Calculated properties

When C14 Laves phase Cr₂Ti is calculated with rMS-RPBEl, the electronic density of states near the Fermi level (within about 0.4 eV) is 0.738 states/eV per atom.